Computed values

PBEsol on HSE06 geometries run on monoclinic HfO2, pair made of substitutional W on the Hf site and substitutional Sc on the Hf site, charge +2, spin 1/2, about C1 symmetry, nucleus: Hf with 7 O at 2.03 to 2.20 Å, 2.14 Å from the atom with the most spin (remark: the isotropic part lacks core polarization) finished: A_iso(¹⁷⁷Hf) = -13.1 MHz, ¹⁷⁷Hf anisotropic hyperfine parameter b (A∥ = a + 2b) = -0.42 MHz